| Compound | Case | Functional | Remark | Energy change on desorption of the etch product [eV] |
|---|---|---|---|---|
| GaF3(01-12) at its fivefold site | reaction Ga(acnac)2* + F* → Ga vacancy + GaF(acnac)2(g) (acnac = 4-iminopent-2-en-2-olate) at a top Ga atom (originally bonded to 5 F), surface area of 2.01 nm² per cell | HSE06-D3(BJ)//r2SCAN+rVV10 | not checked against measurements; a state may be metastable | 3.78 |
| (01-12) surface of InF3 | reaction In(N2H4)2* + 3 F* → In vacancy + InF3(N2H4)2(g) at a top In atom (originally bonded to 6 F), surface area of 1.17 nm² per cell | rev-vdW-DF2//r2SCAN+rVV10 | not checked against measurements; a state may be metastable | 4.52 |
| α-AlF3(01-12), six-coordinated site | reaction Al(C2H5)3* → Al vacancy + Al(C2H5)3(g) at a top Al atom (originally bonded to 6 F), surface area of 1.92 nm² per cell | ωB97M-V//r2SCAN+rVV10 | not checked against measurements; a state may be metastable | 2.91 |